When the α-hydrogen elimination Ru(C2H5)Cp(CO)2* → Ru(CH3CH)Cp(CO)2* + H* over Ru(0001) precovered with 5.0 C<sub>2</sub>H<sub>5</sub> per nm² (1.59 nm² cell) is calculated with RPBE//rev-vdW-DF2 (remark: the layer rearranges into a higher form than its reference, and a lower one may exist; the search may have missed a lower arrangement of the layer; the reactant is unbound in this method, so this means little), the forward activation barrier from the adsorbed reactant is 0.69 eV.
We ran RPBE//rev-vdW-DF2 on the reaction CHCHC* → CHC* + CH* on Ni-terminated δ-Ni2Si(100) (axes b < a < c) precovered with 15.3 Si per nm² (1.05 nm² cell) (remark: the surface itself rearranges) and found that its forward activation barrier from the adsorbed reactant is 2.07 eV, its activation barrier for the back reaction starting from separately adsorbed products is 2.16 eV and its transition-state energy relative to that on the clean surface, both referenced to the gas phase is -0.03 eV.
We ran r2SCAN+rVV10//rev-vdW-DF2 on the reaction cyclo[CCHCHCHCHCH]* → cyclo[CCCHCHCHCH]* + H* on Rh(100) (remark: the same calculation in rev-vdW-DF2 missed its lab check) and found that its forward activation barrier from the adsorbed reactant is 0.51 eV.
When the reaction Ni(CH2CHCH2)(Cp)* → Ni(CH2CHCH)(Cp)* + H* on Si-terminated NiSi2(111) precovered with 2.6 N(CH3)2 per nm² (1.15 nm² cell) is calculated with optB88-vdW//rev-vdW-DF2 (remark: the same calculation in rev-vdW-DF2 missed its lab check on clean surfaces' barriers), the forward activation barrier from the adsorbed reactant is 1.48 eV and the E<sub>TS</sub> − E(gas-phase reactant) is 0.00 eV.
We ran rev-vdW-DF2 on the elementary step SiH<sub>3</sub>N(CH<sub>3</sub>)<sub>2</sub>* → SiH<sub>2</sub>N(CH<sub>3</sub>)<sub>2</sub>* + H* on the Ni/Si-terminated NiSi(111) surface precovered by 1.9 acac nm⁻² (1.54 nm² cell, acac: acetylacetonate) (remark: this method missed its lab check on clean surfaces' barriers; an adsorbed state may be short-lived; the saddle has no imaginary mode on a rigid slab) and found that its forward activation barrier from the adsorbed reactant is 0.35 eV.
We ran RPBE//rev-vdW-DF2 on the reaction MoH2Cp2* → MoHCp2* + H* on Mo(110) (remark: an adsorbate's ring lies on the surface, and has nearly left its metal; it probably has a faster way to split) and found that its forward activation barrier from the adsorbed reactant is 0.16 eV.
When the reaction Hf(N(CH3)2)3(NH2)* → Hf(HN(CH3)2)(N(CH3)2)2(NH)* on Hf/N-terminated HfN(100) is calculated with rev-vdW-DF2 (remark: this method missed its lab check), the forward activation barrier from the adsorbed reactant is 1.48 eV.
We ran RPBE//rev-vdW-DF2 on CH<sub>2</sub>CNH* → CH<sub>2</sub>CN* + H* on Al/Cu-terminated η2-CuAl(001) (axes b < c < a) and found that its forward activation barrier from the adsorbed reactant is 1.60 eV and its E<sub>TS</sub> − E(gas-phase reactant) is -0.41 eV.
When SiH<sub>2</sub>I<sub>2</sub>* → SiH<sub>2</sub>I* + I* on CoSi<sub>2</sub>(111), Si-terminated, 1.3 iPr-amd nm⁻² precoverage (1.49 nm² cell, iPr-amd: N,N'-diisopropylacetamidinate) is calculated with optB88-vdW//rev-vdW-DF2 (remark: the same calculation in rev-vdW-DF2 missed its lab check on clean surfaces' barriers), the forward activation barrier from the adsorbed reactant is 0.48 eV, the activation barrier for the back reaction starting from separately adsorbed products is 1.63 eV and the E<sub>TS</sub> − E(gas-phase reactant) is -0.22 eV.
When the reaction Pt(CH2CHCH2)2* → Pt(CH2CHCH2)(CH2CHCH)* + H* on Si-terminated PtSi(011) (axes b < a < c) precovered with 15.8 Si per nm² (1.58 nm² cell) is calculated with optB88-vdW//rev-vdW-DF2 (remark: the same calculation in rev-vdW-DF2 missed its lab check on clean surfaces' barriers; the surface itself rearranges; the layer rearranges into a higher form than its reference, and a lower one may exist; the search may have missed a lower arrangement of the layer), the forward activation barrier from the adsorbed reactant is 1.34 eV and the E<sub>TS</sub> − E(gas-phase reactant) is -1.81 eV.
When the reaction Al(CH3CH(CH2)CH3)(Me-amd)* → Al(Me-amd)* + CH3CH(CH2)CH3* on Al-terminated Ni2Al3(10-11) (Me-amd: N,N'-dimethylacetamidinate) is calculated with rev-vdW-DF2 (remark: this method missed its lab check), the forward activation barrier from the adsorbed reactant is 1.64 eV.
We ran r2SCAN+rVV10//rev-vdW-DF2 on SiCl<sub>2</sub>N(CH<sub>3</sub>)<sub>2</sub>(a) → SiClN(CH<sub>3</sub>)<sub>2</sub>(a) + Cl(a) on Ti<sub>5</sub>Si<sub>3</sub>(0001)-Si/Ti (remark: the same calculation in rev-vdW-DF2 missed its lab check; run without spin, with rev-vdW-DF2's change with spin added; the program warned about an electronic state; the barrier may be too low, as DFT didn't follow the whole path) and found that its forward activation barrier from the adsorbed reactant is 0.97 eV.
When the decomposition of SiHCl<sub>3</sub>* to SiHCl<sub>2</sub>* + Cl* over silicon-terminated TaSi<sub>2</sub>(10-12) with preadsorbed tantalum (17.7 atoms/nm²) (1.53 nm² cell) is calculated with r2SCAN+rVV10//rev-vdW-DF2 (remark: the same calculation in rev-vdW-DF2 missed its lab check on clean surfaces' barriers; an adsorbed state may be short-lived; it may split as it lands; the layer has a lower arrangement that the search missed; the saddle is mainly another motion than the bond's breaking; further bonds break past the saddle), the forward activation barrier from the adsorbed reactant is 0.05 eV.
We ran r2SCAN+rVV10//rev-vdW-DF2 on the reaction Al(acac)Cl2* → Al(acac)Cl* + Cl* on Al-terminated NiAl(100) (acac: acetylacetonate) (remark: the same calculation in rev-vdW-DF2 missed its lab check; an adsorbate has partly split) and found that its forward activation barrier from the adsorbed reactant is 0.09 eV.
We ran rev-vdW-DF2 on the reaction MoO<sub>2</sub>Br<sub>2</sub>* → MoO<sub>2</sub>Br* + Br* on Si-terminated tetragonal MoSi<sub>2</sub>(112) precovered with 4.0 N(CH<sub>3</sub>)<sub>2</sub> per nm² (1.24 nm² cell) (remark: this method missed its lab check on clean surfaces' barriers; the surface itself rearranges; the saddle has no imaginary mode on a rigid slab) and found that its forward activation barrier from the adsorbed reactant is 0.29 eV.
We ran rev-vdW-DF2 on splitting of chemisorbed SiBr<sub>2</sub>Cl into adsorbed SiBrCl and a bromine adatom on Si-terminated Mo<sub>5</sub>Si<sub>3</sub>(110) (remark: this method missed its lab check; the saddle has no imaginary mode on a rigid slab; the saddle is mainly another motion than the bond's breaking) and found that its forward activation barrier from the adsorbed reactant is 0.20 eV.
When the reaction ZrF<sub>2</sub>* → ZrF* + F* on Si-terminated ZrSi<sub>2</sub>(021) (axes c < a < b) is calculated with RPBE//rev-vdW-DF2, the forward activation barrier from the adsorbed reactant is 0.68 eV.
We ran rev-vdW-DF2 on the decomposition of AlH(CH<sub>3</sub>)<sub>2</sub>* to Al(CH<sub>3</sub>)<sub>2</sub>* + H* over aluminum-terminated Al<sub>3</sub>Ta(110) with preadsorbed bromine (7.2 atoms/nm²) (1.4 nm² cell) (remark: this method missed its lab check on clean surfaces' barriers; the surface itself rearranges; the layer rearranges into a lower form than its reference; the layer has a lower arrangement that the search missed; the barrier may be too high, as the path starts above the reactants' lowest state; the saddle has no imaginary mode on a rigid slab; counts from the reactant's rearranged layer; the top may be too high, as its layer is in a higher form than the reactant's; may include a further rebuilding of the surface) and found that its forward activation barrier from the adsorbed reactant is 1.06 eV.
When CO loss from Ir(CH<sub>2</sub>CHCH<sub>2</sub>)(CO)<sub>3</sub>* to give Ir(CH<sub>2</sub>CHCH<sub>2</sub>)(CO)<sub>2</sub>* and CO* on Ir(111) with a pre-existing adlayer of 5.6 CO per nm² (1.61 nm² cell) is calculated with RPBE//rev-vdW-DF2 (remark: a bond is so stretched that an adsorbate may be little more than its pieces; a ligand is bound by another atom than usual; an adsorbed state may be short-lived; the barrier may be far too high, as the path may not begin at the reactant's lowest pose), the forward activation barrier from the adsorbed reactant is 1.12 eV.
When the reaction CH3N(C)CH2CH(CH3)O* → CH3N(C)CH2C(CH3)O* + H* on Ni(111) is calculated with optB88-vdW//rev-vdW-DF2 (remark: the same calculation in rev-vdW-DF2 missed its lab check), the forward activation barrier from the adsorbed reactant is 1.14 eV.
We ran rev-vdW-DF2 on the RuH<sub>2</sub>(PF<sub>3</sub>)<sub>4</sub>* → RuH(PF<sub>3</sub>)<sub>4</sub>* + H* elementary reaction on Al-terminated RuAl ((100) facet) with an H precoverage of 13.6 per nm² (1.61 nm² cell) (remark: this method missed its lab check on clean surfaces' barriers; an adsorbed state may be short-lived; it may split as it lands; only an estimate, as no saddle converged) and found that its forward activation barrier from the adsorbed reactant is 0.06 eV.
We ran optB88-vdW//rev-vdW-DF2 on the reaction SiF(CH3)3* → Si(CH3)3* + F* on Pt(111) (remark: the same calculation in rev-vdW-DF2 missed its lab check) and found that its forward activation barrier from the adsorbed reactant is 1.42 eV and its E<sub>TS</sub> − E(gas-phase reactant) is 0.83 eV.
When the reaction Ti(HN(CH3)2)(N(CH3)2)2CpN* → Ti(N(CH3)2)2CpN* + HN(CH3)2* on N/Ti-terminated TiN(100) is calculated with RPBE//rev-vdW-DF2 (remark: only an estimate, as no saddle converged), the forward activation barrier from the adsorbed reactant is 0.19 eV.
We ran RPBE//rev-vdW-DF2 on the reaction SiCl4* → SiCl3* + Cl* on Si-terminated IrSi(011) (axes b < a < c) precovered with 7.6 Cl per nm² (1.57 nm² cell) (remark: the barrier may be too high, as the path starts above the reactants' lowest state; the layer rearranges into a higher form than its reference, and a lower one may exist; the reactant is unbound in this method, so this means little) and found that its forward activation barrier from the adsorbed reactant is 3.95 eV.
When the reaction SiH3Br* → SiH2Br* + H* on Si-terminated HfSi(210) (axes b < c < a) is calculated with r2SCAN+rVV10//rev-vdW-DF2 (remark: the same calculation in rev-vdW-DF2 missed its lab check; it probably has a faster way to split), the forward activation barrier from the adsorbed reactant is 0.40 eV and the E<sub>TS</sub> − E(gas-phase reactant) is -1.44 eV.
We ran rev-vdW-DF2 on dissociation of adsorbed CCHCHCC into adsorbed CHCHC and C2 on the Al-terminated (110) surface of D0₂₃ ZrAl<sub>3</sub> (remark: this method missed its lab check) and found that its forward activation barrier from the adsorbed reactant is 1.45 eV.
We ran r2SCAN+rVV10//rev-vdW-DF2 on the reaction Sc(N(CH3)2)3* → Sc(N(CH3)2)2* + N(CH3)2* on Sc/Si-terminated ScSi(010) (axes c < a < b) (remark: the same calculation in rev-vdW-DF2 missed its lab check) and found that its forward activation barrier from the adsorbed reactant is 1.04 eV and its E<sub>TS</sub> − E(gas-phase reactant) is -3.03 eV.
When the Si<sub>2</sub>H<sub>6</sub>* → SiH<sub>3</sub>SiH<sub>2</sub>* + H* step on CsCl-type RuSi(110) with Ru/Si termination and a CO precoverage of 6.2 nm⁻² (0.97 nm² cell) is calculated with r2SCAN+rVV10//rev-vdW-DF2 (remark: the same calculation in rev-vdW-DF2 missed its lab check on clean surfaces' barriers; an adsorbate has partly split; an adsorbed state may be short-lived; it may split as it lands; the saddle has no imaginary mode on a rigid slab), the forward activation barrier from the adsorbed reactant is 0.32 eV.
When Ta(CH<sub>3</sub>O)<sub>5</sub>(NH<sub>3</sub>)* dissociation into Ta(CH<sub>3</sub>O)<sub>4</sub>(NH<sub>3</sub>)* + CH<sub>3</sub>O* on the nitrogen-terminated (10-11) surface of ε-TaN is calculated with r2SCAN+rVV10//rev-vdW-DF2 (remark: the same calculation in rev-vdW-DF2 missed its lab check; the barrier may be too low, as DFT didn't follow the whole path), the forward activation barrier from the adsorbed reactant is 0.03 eV.
We ran RPBE//rev-vdW-DF2 on the reaction Ti(N(CH3)2)2Cl2* → Ti(N(CH3)2)Cl2* + N(CH3)2* on Al-terminated Al3Ti(110) precovered with 2.9 CH3CH(CH2)CH3 per nm² (1.4 nm² cell) (remark: the layer rearranges into a higher form than its reference, and a lower one may exist; the search may have missed a lower arrangement of the layer; the reactant is unbound in this method, so this means little) and found that its forward activation barrier from the adsorbed reactant is 0.64 eV.